Crystal; Symmetry; Case; Theory; Remark; Result
GaN (gallium nitride); -; nitrogen on the gallium site (N_Ga), charge +3, Cs symmetry, local vibrational mode: the highest of 6, mainly a stretch of N-N; HSE06 at r2SCAN's lattice; -; ω_harm 1241 cm^-1
hydroxylated m-HfO2(-111) (2.3 terminal OH and 2.3 μ-OH per nm²); -; "band of the bend of CH bonded to two C and Hf (mixed with the C-C stretch of CH bonded to two C and Hf; the 3rd highest in wavenumber of 6 such; 4 modes per cell) at the reacting site after the step O-H* + HfCp2Cl2 → O-Hf(C5H5)2Cl* + HCl, in-plane cell area of 1.3 nm²"; r2SCAN+rVV10; "such values missed their lab check in r2SCAN+rVV10; the product may have lower forms"; intensity-weighted mean harmonic frequency 1093 cm^-1
(0001) face of beta-Si3N4 carrying 6.0 NH2 sites and 6.0 NH sites per nm²; -; band of the antisymmetric N-H stretch of hydrogen-bonded NH2 bonded to Hf and Si (one mode per cell) at the reacting site before the step N-H* + N-HfCl3* → (N)2HfCl2* + HCl (earlier: HfCl4 binds at N-H and loses Cl as HCl), in-plane cell area of 1.5 nm²; rev-vdW-DF2; such values missed their lab check in r2SCAN+rVV10; harmonic vibrational wavenumber ν̃ 3352 cm^-1
amorphous InGaZnO4 with 6.9 OH per nm²; -; "band of the Ga-O stretch of O bonded to Ga and Si (one mode per cell) at the reacting site after the step O-Si(SiCl3)Cl2* + H2O → O-Si(SiCl3)Cl(OH)* + HCl (earlier: Si2Cl6 binds at O-H and loses Cl as HCl; SiCl3 = trichlorosilyl), 1.2 nm² cell"; r2SCAN+rVV10; "such values missed their lab check in r2SCAN+rVV10; one small patch, and a learned potential made the glass; the product may have lower forms"; harmonic vibrational wavenumber ν̃ 576 cm^-1
4H-SiC(0001) surface with each topmost Si atom terminated by one OH group; -; "band of the Si-O stretch of OH bonded to Si (mixed with the bend of OH bonded to Si; motion of the slab's own bonds; 9 modes per cell) at the reacting site after the step O-H* + HfCl4 → O-HfCl3* + HCl, in-plane cell area of 1.0 nm²"; PBEsol; "an idealized termination; the product may have lower forms"; intensity-weighted mean harmonic frequency 872 cm^-1
SiO2(101) (α-cristobalite, 4.9 single silanols/nm²); -; "band of the bend of OH bonded to Si (mixed with the Si-O stretch of OH bonded to Si; motion of the slab's own bonds; 5 modes per cell) at the reacting site after the step Zr-O-H* + HfCl4 → Zr-O-HfCl3* + HCl (earlier: ZrCl4 binds at O-H and loses Cl as HCl, then H2O replaces the grafted group's Cl with OH, releasing HCl (three times)), in-plane cell area of 1.6 nm²"; rev-vdW-DF2; "such values missed their lab check in r2SCAN+rVV10; the product may have lower forms"; intensity-weighted mean harmonic frequency 887 cm^-1
pristine Mo(110) slab; -; band of the antisymmetric C-H stretch of CH3 bonded to In (2 modes per cell) at the reacting site after the step InMe3 → InMe2* + Me*, in-plane cell area of 1.1 nm²; PBEsol; "such values missed their lab check in r2SCAN+rVV10; the product may have lower forms"; intensity-weighted mean harmonic frequency 3070 cm^-1
pristine Rh(111) slab; -; band of the symmetric B-F stretch of F bonded to B (one mode per cell) at the reacting site before the step F* + BF2* → BF3 (earlier: BF3 dissociates at its bond to F), in-plane cell area of 1.0 nm²; r2SCAN+rVV10; such values missed their lab check in r2SCAN+rVV10; harmonic vibrational wavenumber ν̃ 1024 cm^-1
zincblende ZnS(110) surface with one H2S adsorbed per surface Zn atom and 1/3 of the molecules dissociated to SH + H; -; gain peak (mostly the S-H stretch of weakly hydrogen-bonded SH bonded to three Zn) in the infrared difference spectrum (after less before, reacting groups only, field normal to the surface, 20 cm-1 line width) of the step S-H* + HfCl4 → S-HfCl3* + HCl, in-plane cell area of 1.2 nm²; r2SCAN+rVV10; the product may have lower forms; harmonic vibrational wavenumber ν̃ 2359 cm^-1
theta-Al2O3; -; hydrogen at an interstitial site paired with an aluminum-site vacancy (H_i–V_Al), charge -2, Cs symmetry, local vibrational mode: the only one, mainly a stretch of O-H; r2SCAN; -; "ω_harm 3681 cm^-1; harmonic frequency calculated in the 100-atom host supercell with one k-point 3760 cm^-1; harmonic LVM frequency ω after D-for-H substitution at the defect 2679 cm^-1; harmonic LVM frequency with one ¹⁶O located 0.97 Å from the defect H replaced by ¹⁸O 3669 cm^-1"
clean Ge(100)-p(2×2) with buckled dimers; -; "band of the rock of CH3 bonded to N (the 2nd highest in wavenumber of 4 such; one mode per cell) at the reacting site after the step SiMe3(NMe2) → SiMe3* + NMe2*, in-plane cell area of 1.3 nm²"; rev-vdW-DF2; the product may have lower forms; harmonic vibrational wavenumber ν̃ 1107 cm^-1
NH2/H-terminated AlN(10-10) (one NH2 on each surface Al, one H on each surface N); -; "gain peak (mostly the scissor of NH2 bonded to Al; the higher in wavenumber of 2 such) in the infrared difference spectrum (after less before, reacting groups only, field normal to the surface, 20 cm-1 line width) of the step N-H* + N-Hf(NH2)3* → (N)2Hf(NH2)2* + NH3 (earlier: HfCl4 binds at N-H and loses Cl as HCl, then NH3 replaces the grafted group's Cl with NH2, releasing HCl (three times)), in-plane cell area of 0.9 nm²"; r2SCAN+rVV10; the product may have lower forms; harmonic vibrational wavenumber ν̃ 1570 cm^-1
2H-WSe2; P63/mmc; O on Se's site next to P on Se's site, 2H polytype, at the measured lattice, charge 0, C1 symmetry, local vibrational mode: the 3rd highest of 7; PBEsol; -; ω_harm 481 cm^-1
bixbyite In2O3; Ia-3; Mo on In's site next to interstitial O, charge 0, C1 symmetry, local vibrational mode: the highest of 6; RPBE at r2SCAN's lattice; its lab check passed, but had no case like this; ω_harm 785 cm^-1
bare Ir(111); -; "band of the rock of CH3 bonded to Al and Ir (the higher in wavenumber of 2 such; one mode per cell) at the reacting site before the step Cl* + AlMe2* → AlMe2Cl (earlier: AlMe2Cl monomer dissociates at its bond to Cl), 1.0 nm² cell"; rev-vdW-DF2; such values missed their lab check in r2SCAN+rVV10; harmonic vibrational wavenumber ν̃ 763 cm^-1
ZnTe (zinc telluride); -; substitutional phosphorus impurity at the tellurium site paired with a substitutional chlorine impurity at the tellurium site (P_Te–Cl_Te), charge 0, Cs symmetry, local vibrational mode: the 3rd highest of 9, mainly a stretch of Zn-P; r2SCAN; -; "ω_harm 322 cm^-1; harmonic frequency calculated in the 64-atom host supercell with one k-point 323 cm^-1"
α-quartz GeO2; P3121; Al on Ge's site next to interstitial H, charge 0, C1 symmetry, local vibrational mode: the highest of 6, mainly a stretch of O-H; HSE06 at r2SCAN's lattice; -; ω_harm 3527 cm^-1
pristine Ru(0001) slab; -; band of the symmetric N-C stretch of CH3 bonded to N (4 modes per cell) at the reacting site after the step Hf(NMe2)4 → Hf(NMe2)3* + NMe2*, in-plane cell area of 1.0 nm²; rev-vdW-DF2; "such values missed their lab check in r2SCAN+rVV10; the product may have lower forms"; intensity-weighted mean harmonic frequency 934 cm^-1
Si(100)-(2×1):H with one H bonded to each Si of every dimer; -; "band of the bend of CH bonded to two C and Si (mixed with the C-C stretch of CH bonded to two C; the 2nd highest in wavenumber of 3 such; one mode per cell) at the reacting site after the step Si-H* + CoCp2 → Si-C5H5* + CoH(C5H5), in-plane cell area of 1.2 nm²"; PBEsol; the product may have lower forms; harmonic vibrational wavenumber ν̃ 975 cm^-1
CuAu-I ordered In0.5Ga0.5As; -; hydrogen at an interstitial site paired with hydrogen at an interstitial site (H_i–H_i), In and Ga in alternate (001) planes (the real alloy is mostly random), charge 0, Cs symmetry, local vibrational mode: the 2nd highest of 4, mainly a rattling of the whole H2 molecule; r2SCAN; less sure, as it changed much with one k-point; "ω_harm 623 cm^-1; ω_harm (H → D at both defect H sites) 444 cm^-1"
c-BN; -; hydrogen at an interstitial site paired with a substitutional carbon impurity at the boron site (H_i–C_B), charge -2, C1 but nearly Cs symmetry, local vibrational mode: the 3rd highest of 3, a bend or wag of H across its bond to C; PBEsol at r2SCAN's lattice; -; ω_harm 1382 cm^-1
InP (indium phosphide); -; substitutional tin impurity at the indium site paired with phosphorus on the indium site (Sn_In–P_In), charge +1, Cs symmetry, local vibrational mode: the 4th highest of 11, mostly of atoms other than the defect's P, in a phonon gap; r2SCAN; its lab check passed, but had no case like this; ω_harm 283 cm^-1
GaAs (gallium arsenide); -; substitutional tellurium impurity at the arsenic site paired with a substitutional beryllium impurity at the gallium site (Te_As–Be_Ga), charge 0, C3v symmetry, local vibrational mode: the highest of 2, 2-fold degenerate; PBEsol at r2SCAN's lattice; -; harmonic frequency calculated in the 64-atom host supercell with one k-point 508 cm^-1
ZnO (zinc oxide); -; substitutional nitrogen impurity at the oxygen site paired with a substitutional nitrogen impurity at the oxygen site (N_O–N_O), charge -1, Cs symmetry, local vibrational mode: the 3rd highest of 3; PBEsol at r2SCAN's lattice; "its lab check passed, but had no case like this; may lie within the host's longitudinal optical band"; ω_harm 589 cm^-1